indium aluminum nitride (InAlN2) (space group Pmn2_1), +1.5% (001) biaxial strain; r²SCAN; calculated band gap: 1.35 eV; vs lab value: Al0.5In0.5N (alloy, wurtzite, P63mc): optical gap 2.56 eV (film, sputtered on sapphire, degenerate n-type 10^20-10^21 cm-3, Burstein-Moss shifted)
La-Ni-In-Ga compound LaNiInGa (space group Cmmm); MACE-MPA-0 (machine-learned potential); min. optical phonon freq. at Γ (imag. as negative): 57.60 1/cm
manganese cobalt tin oxide (MnCoSn2O6) (space group R3), +1.5% (0001) biaxial strain; GGA-PBE (remark: not the ground state); net magnetization: 0.79 μ_B/atom
indium gallium aluminum phosphide (InGa3AlP5) (space group R3m); GGA-PBEsol; enthalpy of formation: -0.38 eV per atom
Ge2STe (space group P4/mmm), at a pressure of 3 GPa; GGA-PBE; cell volume per atom: 22.6 A^3/atom
indium gallium aluminum phosphide (InGaAlP3) (space group P3m1), +3.6% shear deformation between [1-100] and [0001]; SevenNet-l3i5 (machine-learned potential); strain energy: 2.858 meV atom⁻¹; shearing stress: 1.136 GPa
CdGeI6, sheet, +1.6% in-plane biaxial strain; GGA-PBE; valence band maximum below the vacuum level: 6.02 eV
ZrPCl (space group P-4m2), at 0.5 GPa; TPSS; electron band mass: 0.25 m₀
HfZr3Se6S2, sheet; HSE06@PBE; electron affinity: 4.80 eV
CdTeMoO6 (space group P-42_1m), -1.5% (001) biaxial strain; rev-vdW-DF2; calculated minimum direct energy gap: 3.090 eV; vs lab value: unstrained CdTeMoO6 (tetragonal, P-421m): band gap 3.59 eV
yttrium aluminum gallium nitride (Y4AlGaN6) (space group Cm); r²SCAN; calculated minimum direct energy gap: 2.388 eV
WSe2, sheet; GGA-PBEsol; calculated band gap: 1.67 eV
Zr2Si2SO7 (space group Cm); SevenNet-l3i5 (machine-learned potential); polycrystalline shear modulus in the Voigt-Reuss-Hill approximation: 52.15 GPa; aggregate Young's modulus Y (VRH): 134.3 GPa; Poisson's ratio from the Hill-averaged bulk and shear moduli: 0.287; longitudinal sound speed in the polycrystalline material: 6.537 km/s; polycrystalline shear wave velocity: 3.571 km/s; Θ_D (elastic): 504.9 K
Cd2Hg2S3Te (space group P3m1); LDA; cell volume per atom: 26.3 A^3/atom
Au-Cu-Sn compound AuCu5Sn6 (space group P-3m1); r²SCAN; cell volume per atom: 19.3 A^3/atom
Ni (space group Fm-3m); LDA (VWN) (remark: doubtful); max. atomic spin moment m_s: 0.000 Bohr magnetons; vs lab value: ordered moment 0.6 μB (fcc, for Ni, 0 K, neutron diffraction)